Calculated properties

trigonal Se (P3121), As substituting for Se, 1 in 27 by PBE -> calculated E_LUMO − E_HOMO 0.000 eV
SnSiGe2 (Pm), neutral Ge vacancy defect (Vac_Ge) (site 6 of 6), 24-site supercell by AM05 -> calculated E_LUMO − E_HOMO 0.000 eV
CoRu7Ge4Si4 (P1), close pair by LDA (remark: doubtful: the moment doesn't fit the electron count, so bands are partly filled on this k-mesh) -> calculated E_LUMO − E_HOMO 0.000 eV
MoWSSe3 (P3m1), neutral S-on-Mo antisite defect (S_Mo), 24-site supercell by HSEsol (remark: doubtful: the step to a band edge, which was taken from another method's bands, may not hold here) -> calculated E_LUMO − E_HOMO 0.000 eV
NiCO3 (R-3c) by r2SCAN (remark: not the ground state) -> calculated E_LUMO − E_HOMO 2.260 eV
In2PAs (P-4m2), Cd substituting for In, 12.5% Cd by LDA -> calculated E_LUMO − E_HOMO 0.000 eV
GaInPAs (R3m) by PW91 -> calculated E_LUMO − E_HOMO 0.000 eV
AlGa2In3N6 (Cm), neutral Ga self-interstitial (Ga_i), 36-site supercell by TPSS -> calculated E_LUMO − E_HOMO 0.000 eV
Sn3Ge5 (P3m1) by HSE06 -> calculated E_LUMO − E_HOMO 0.000 eV
B2PN (P-4m2), Si substituting for B, 25% Si by GFN1-xTB (tight binding) -> calculated E_LUMO − E_HOMO 0.000 eV
InBNP (P3m1), Sn atom occupying a P lattice site (Sn_P), 25% Sn doping by LDA -> calculated E_LUMO − E_HOMO 0.000 eV
SiGe (P-6m2), In atom occupying a Si lattice site (In_Si) (next to 4 Ge), 25% In doping by PW91 -> calculated E_LUMO − E_HOMO 0.000 eV